First-principles data

formula & symmetry & case & functional & result \\
\hline
orthorhombic scandium monocarbide & Pnma & - & r2SCAN meta-GGA & average volume per atom 12.4 Å³ per atom \\
wolframite-type scandium tantalate & P2/c & - & Boltzmann equation in r2SCAN & fractional contribution of intermode tunnelling to κ$_{ph}$ at room temperature from the phonon Boltzmann equation in r2SCAN 4.09 %; lattice thermal conductivity anisotropy ratio κ$_{max}$/κ$_{min}$ at room temperature (BTE, r2SCAN) 1.76; minimum over directions of the lattice thermal conductivity κ$_l$ at room temperature from r2SCAN Boltzmann transport 6.74 W/(m·K); mean relative phonon linewidth at room temperature (BTE, r2SCAN) 1.58 %; κ$_l$,avg at room temperature (r²SCAN) 9.45 W/(m·K) \\
CuMg3O4 & Pm-3m & - & r2SCAN meta-GGA & magnetization M 0.00 μB/atom \\
dimorphite (As4S3) & Pnma & - & r2SCAN+D4 & G 5 GPa; Young's modulus 14 GPa \\
tetragonal magnesium zinc selenide (Mg$_4$ZnSe$_5$) & I-4 & temperature: 600, bands: hse06, carriers: electrons, doping: 19 & r2SCAN's bands fitted to HSE06's (with spin-orbit coupling) & HSE06 band gap of the underlying bands, including spin–orbit coupling 3.28 eV \\
monoclinic scandium oxide (Sc$_5$O$_6$) & C2/m & (001) slab & r2SCAN meta-GGA & E$_{surf}$ 1.46 J/m² \\
monoclinic NdCd$_4$O(BO$_3$)$_3$ & Cm & - & r2SCAN meta-GGA & average volume per atom 12.2 Å³ per atom \\
NaCuTe & P4/nmm & (111) surface & r2SCAN+rVV10 & E$_{surf}$ 0.38 J/m² \\
tetragonal thallium cadmium tin telluride (Tl$_2$CdSnTe$_4$) & I-42m & - & r2SCAN+rVV10 & density 7.31 g cm⁻³; E$_{hull}$ (compound itself excluded from the hull) -17 meV per atom; E$_{coh}$ 2.82 eV/atom \\
Sc2PbS & R3m & - & HSE06 hybrid DFT & calculated VBM–CBM gap 0.00 eV \\
rhombohedral ZnIn$_4$P$_4$S & R3m & - & Boltzmann equation in the hybrid HSE06 & relative coherence contribution to the lattice thermal conductivity at room temperature (BTE, HSE06) 0.93 %; lattice thermal conductivity anisotropy ratio κ$_{max}$/κ$_{min}$ at room temperature (BTE, HSE06) 1.05; smallest principal value of the HSE06 BTE lattice thermal conductivity tensor at room temperature 10.65 W/(m·K); mean frequency-normalised phonon linewidth at room temperature from HSE06 Boltzmann transport 1.52 %; HSE06-BTE ⟨κ$_l$⟩ at room temperature 10.84 W/(m·K); orientation-averaged phonon thermal conductivity at room temperature for a crystallite size of 20 nm, calculated with the HSE06 hybrid functional 2.28 W/(m·K) \\
monoclinic cadmium zinc telluride (CdZn$_2$Te$_3$) & Cc & - & r2SCAN meta-GGA & G 21 GPa; Young's modulus 54 GPa \\
Li2HfS3 & C2/m & - & r2SCAN meta-GGA & density 4.49 g cm⁻³; E$_{hull}$ (compound itself excluded from the hull) -55 meV per atom; E$_{coh}$ 4.80 eV/atom \\
rhombohedral bismuth telluride & - & temperature: 300, bands: hse06, carriers: holes, doping: 19 & phonons at Γ and the response to a field (r2SCAN+D4) & total (electronic + ionic) dielectric constant passed to AMSET 73.4; effective POP energy 16 meV \\
cubic calcium copper tin oxide (CaCu$_3$Sn$_4$O$_{12}$) & Im-3 & - & r2SCAN+U, Reuss's bound at 300 K & Reuss bound on the bulk modulus at room temperature calculated with r²SCAN+U 193.8 GPa \\
monoclinic SrCaLaBiO$_6$ & Pc & - & r2SCAN meta-GGA & maximum thickness-extensional electromechanical coupling k_t² 0.26 %; maximum longitudinal piezoelectric strain coefficient 2.4 pC/N; e$_{33}$,max 0.29 C m⁻²; highest e$_{31}$,f of a substrate-clamped film 0.30 C m⁻²; g$_{33}$,max 13.5 mV m/N; maximum piezoelectric energy-harvesting FOM (e$_{31}$,f)²/(ε_0ε_r) 0.5 GPa \\